First-principles data

- SrWO4 (C2/c), K substituting for Sr, 1 in 4: r2SCAN lattice constant a 7.728 Å, b 11.96 Å, c-axis lattice parameter 5.449 Å, mean dopant-site bond length (CN = 8) 2.702 Å, ΔV<sub>atom</sub>/V<sub>atom</sub> 1.955 %
- Ti<sub>8</sub>C<sub>2</sub>N(001) surface (C2/m, No. 12), 9.0 Å thin film: PBEsol work function φ 4.34 eV
- AlInSrTe<sub>4</sub>, film, in (100) orientation,, film thickness ~12 Å, plane indexed on the ordered lattice, S replacing the outermost Te atoms: HSE06 conduction band minimum below the vacuum level 3.86 eV
- Al<sub>3</sub>IrLa, film, in (100) orientation,, about 9 Å thick, with germanium in place of the outermost aluminum: rMS-RPBEl (remark: doubtful) D(E) averaged from about 0.2 eV below to about 0.2 eV above E<sub>F</sub> 0.626 states/eV per atom